First-principles data

Calculations on Bi₂Ca₂O₂S₃ (space group C2/m) with HSE06 yield a calculated band gap of 2.32 eV.
With HSE06, we obtain for O₉Sb₃Y (space group P2₁/m) a calculated band gap of 3.38 eV.
Calculations on YAgTe2 (space group P3m1) with r2SCAN+rVV10 yield a calculated band gap of 1.31 eV.
With HSE06, we obtain for Cm(CN2)F (space group Cmcm) a calculated band gap of 4.10 eV.
Calculations on NpO₁₂Rb₂Ta₃ (space group R3̄m) with HSE06 yield a calculated band gap of 2.52 eV.
Calculations on O₂₄P₆Ta₃W (space group R3) with HSE06 yield a calculated band gap of 1.46 eV.
With r²SCAN, we obtain for Mg₂O₈Pd₃ (space group C2/m) a calculated band gap of 1.38 eV.
Calculations on Mo6Fe3NiN2 (space group P21) with r²SCAN yield a calculated band gap of 0.00 eV.